Computed values

monoclinic Lu2TeSIBr(001) [P21/m]
functional: r²SCAN
ionisation energy: 5.81 eV

Na2SiO3 [Cmc21], (100) surface
functional: r²SCAN
ionisation energy: 4.76 eV

rhombohedral TlNi2GeO3(AsO4) [R-3], (0001) face
functional: r²SCAN+U
ionisation energy: 5.75 eV

orthorhombic Ta7Nb6Te26(100) [Ama2]
functional: r²SCAN+rVV10
ionisation energy: 5.24 eV

monoclinic Y2GeO5 (yttrium oxyorthogermanate) [C2/c], (10-1) face
functional: r²SCAN
ionisation energy: 7.17 eV

Lu2MgZrN4 [I4/mmm], (100) surface
functional: r²SCAN
ionisation energy: 3.50 eV

monoclinic Sr4Ag2O5(310) [C2/m]
functional: r²SCAN
ionisation energy: 3.79 eV

monoclinic Bi2In4S9(101) [P21/m]
functional: r²SCAN+rVV10
ionisation energy: 5.41 eV